Computed values

Cu6Al19S32(101) slab [P-42m]; r2SCAN; surface energy: 0.64 J/m2
NiTe3 [P-3m1]; r²SCAN+rVV10; exfoliation energy: 30.3 meV/Å²; exfoliation energy without the dispersion term: 12.1 meV/Å²